Calculated properties

formula	system	method	remark	result
m-HfO$_2$ (001) slab in vacuum (P21/c, 6 cation layers)	unpassivated slab, 2×1 in-plane supercell, 1 Ce in place of Hf per 53 Å², dopants mid-slab	r²SCAN+rVV10	not checked against measurements	avg. effective CN of Ce 6.5; mean cerium bond length ⟨d⟩ 2.243 Å; average Bader charge of Ce 2.40 e; bond-vector change averaged over bonds far from the dopants 0.02 Å
surface reaction cyclo[CCH$_2$CHCHCHCHCH$_2$CH]ad → cyclo[CCCH$_2$CHCHCHCHCH$_2$]ad + Had on Al/Cu-terminated θ-CuAl$_2$(101)	-	r²SCAN+rVV10//rev-vdW-DF2	the same calculation in rev-vdW-DF2 missed its lab check; the surface itself rearranges	E$_a$ from the adsorbed reactant 1.44 eV